Crystal & System & Theory & Remark & log10 of the net rate per site in s⁻¹ at 150 °C, for this reaction in the absence of competing ones & log10 of the net rate per site in s⁻¹ at 250 °C, for this reaction in the absence of competing ones & log10 of the net rate per site in s⁻¹ at 350 °C, for this reaction in the absence of competing ones \\
\hline
amorphous SiO2 surface with an OH density of 4.1 nm⁻² & reaction O-H* + Ru(tmm)(CO)3 → O-Ru(CO)3(tmm·H)* (Ru(tmm)(CO)3 = tricarbonyl(trimethylenemethane)ruthenium) at a full inhibitor layer of (dimethylamino)trimethylsilane (bound by SiMe3(NMe2) + H* → SiC3H9* + C2H7N; 2.8 per nm²), less one molecule per cell,, in-plane cell area 1.45 nm², pressure of the gas 10 Pa & transition-state theory on rev-vdW-DF2//r2SCAN+rVV10 & not checked against measurements; one patch of a glass that a learned potential made; the product can fall back, so it assumes a further step that takes 1 s; the slab has a lower form; with estimated vibrations & -15.9 & -15.6 & -15.4 \\